Compound, Space group, Method, Result
B₂Ir₅NiSc₂, P4/mbm, r2SCAN, mean Bader charge (Sc) 1.68 e; mean Bader charge (Ni) 0.27 e; mean Bader charge (Ir) -0.75 e; mean Bader charge (B) 0.08 e
Ba7Al4Bi9, Pmmn, r2SCAN+rVV10, mean Bader charge (Ba) 1.30 e; mean Bader charge (Al) 1.29 e; mean Bader charge (Bi) -1.58 e